Compound  Symmetry  Case  Method  Remark  Result  measured
tetragonal CuTiZr2  P4/mmm, #123  (110) surface, 10.8 Å film  r2SCAN meta-GGA  -  workfunction 3.9 eV  -
rhombohedral In8LuAs9  R3m, #160  far pair  r²SCAN0+SOC  doubtful: it includes the strain energy of another functional's geometry  pair binding energy (negative = bound) -0.035 eV  -
tetragonal CuPd2Ta  P4/mmm, #123  (110) surface, 10.0 Å film  sX-LDA  -  near-Fermi-level density of states (DOS, window half-width ≈ 0.2 eV) 0.472 states/eV per atom  -
tetragonal V2ZrB2  I4/mmm, #139  (100) surface, 8.5 Å film  HSE06 hybrid DFT  doubtful: it includes the strain energy of another functional's geometry  γ_surf 3.4 J/m2  -
Y2FeIrGa4  Amm2  neutral Ir-on-Y antisite (next to 2 Fe, 10 Ga, 3 Ir and 2 Y), 32-atom cell, from the pure elements  r2SCAN meta-GGA  not the ground state  E_f 2.9 eV  -
wurtzstannite ZnCu2SiSe4  -  boron substituting for silicon (B_Si), 1 in 4  r²SCAN+rVV10  -  substitution energy E_sub 1.1 eV  -
monoclinic CrWV3  C2/m, #12  (001) surface, 5.8 Å film  r²SCAN+rVV10  -  calculated VBM–CBM gap 0.0 eV  -
rhombohedral Cd2Mg2Se3Te  R3m, #160  -  DFT (PBEsol)  -  electron effective mass m* 0.11 m_e  -
In3GaAl4As8  Pm  -  HSE06 hybrid DFT  -  calculated VBM–CBM gap 1.4 eV  -
tetragonal AlGa2BN4  P-42m, #111  neutral gallium vacancy (V_Ga), 32-atom cell  vdW-DF-cx  -  total magnetic moment per cell 3 μB; maximum atom-resolved spin moment 0.428 μB  -
cubic In2NiPd  Fm-3m, #225  (110) surface, 9.0 Å film  DFT (PBEsol)  -  γ_surf 1.0 J/m2  -
tetragonal SnCu2Au2  P4/mbm, #127  (100) surface, 3.5 Å film  HSE06 hybrid DFT  doubtful: it includes the strain energy of another functional's geometry  γ_surf 0.9 J/m2  -
tetragonal Rh5FeMg4  P4/mmm, #123  (101) surface, 6.0 Å film  r2SCAN meta-GGA  -  γ_surf 2.0 J/m2  -
orthorhombic PtNa2Te2  Cmc2_1, #36  -  r2SCAN meta-GGA  -  mh* (harmonic average over directions) 0.774 m_e  -
rhombohedral Ni2ZrCaSb2  R3m, #160  -  r²SCAN+rVV10  doubtful: the gap is so narrow that the bands may be inverted  electron effective mass m* 0.49 m_e  -
monoclinic AlInS3  C2/m, #12  -  DFT-LDA  doubtful  mh* (harmonic average over directions) 1.236 m_e  -
trigonal SnSi3  P3m1, #156  neutral tin vacancy (V_Sn) (site 2 of 2), 32-atom cell  DFT-LDA  doubtful: a label or description may not fit the structure that was computed  near-Fermi-level density of states (DOS, window half-width ≈ 0.4 eV) 0.145 states/eV per atom  -
orthorhombic Mo2WGe6  Immm, #71  (010) surface, 4.1 Å film  optB88-vdW  -  workfunction 4.6 eV  -
tetragonal TaHfC2  P4/nmm, #129  (110) surface, 9.0 Å film  MACE-MPA-0 (machine-learned potential)  -  γ_surf 1.9 J/m2  -
cubic SnBaO3  Pm-3m, #221  iron substituting for tin (Fe_Sn), 1 in 8  optPBE-vdW  doubtful  calculated maximum gap around the Fermi energy 1.072 eV  undoped SnBaO3 (perovskite, Pm-3m): band gap = 3.1 eV
PtNb2Se6  C2/m  sheet, 1 layer  r²SCAN+D3(BJ)  -  cleaving energy 0.5 J/m2  -
cotunnite PbCl2  Pnma, #62  (001) surface, 10.0 Å film  PET-MAD-S 1.6 (machine-learned potential)  -  γ_surf 0.3 J/m2  -
orthorhombic CoMgAs  Pnma, #62  (010) surface, 9.8 Å film  HSE06 hybrid DFT  -  workfunction 4.4 eV  -
tetragonal NiCo2Fe2  I4mm, #107  -  DFT (PBEsol)  -  compression modulus 209 GPa  -
rhombohedral RuTiScLaO6  R3, #146  -  r2SCAN meta-GGA  -  volume per atom 12 Å3/atom  -
MnFe7  I4/mmm  -  vdW-DF2  -  total magnetic moment per atom 2.0 μB/atom  -
tetragonal Al2Ag2La  P4/nmm, #129  (100) surface, 11.0 Å film  r²SCAN+D3(BJ)-ATM  -  γ_surf 1.3 J/m2  -
tetragonal GaPd3Ca2Ge4  P-4m2, #115  cadmium substituting for gallium (Cd_Ga), 1 in 4  BEEF-vdW  -  near-Fermi-level density of states (DOS, window half-width ≈ 0.4 eV) 0.403 states/eV per atom  -
LaCu3S3  R-3  Bi substituting for S, 1 in 12  r2SCAN meta-GGA  -  substitution energy E_sub 3.2 eV  -
rhombohedral Ba3SiGe2O9  R-3m, #166  -  r2SCAN meta-GGA  -  ΔHf -2.7 eV/atom  -
trigonal TlBaO6I  P312, #149  fluorine substituting for oxygen (F_O), 1 in 18  r2SCAN meta-GGA  -  calculated maximum gap around the Fermi energy 0.715 eV; calculated E_LUMO − E_HOMO 0.715 eV  -
tetragonal In3NSb2  I-4m2, #119  -  PET-OMat-S (machine-learned potential)  -  volume per atom 28 Å3/atom  -